Simulation summary

Task: estimate the r2SCAN result for an O atom (bonded to 1 In, 1 Ga and 2 Zn; 2.48 Å from the defect) at interstitial H (charge -1; as H on metal; nearest metals Zn at 1.7 Å, In at 1.8 Å, Zn at 2.8 Å, In at 2.8 Å and Ga at 2.9 Å) in InGaZnO₄ (amorphous) (remark: such values missed their lab check; a learned potential made the glass; usually not the lowest form at this charge; the sign means little, as η is near 1).
Answer: quadrupole coupling C_Q of ¹⁷O -3.11 MHz and field-gradient asymmetry η 0.93